Calculations on tetragonal Ir3FeCa2Ge4 (P-4m2) with r²SCAN yield a states at Fermi level with spin-orbit coupling of 0.51 per eV per atom. Calculations on LiTmSn (P63mc) with r²SCAN yield a states at Fermi level with spin-orbit coupling of 0.18 per eV per atom.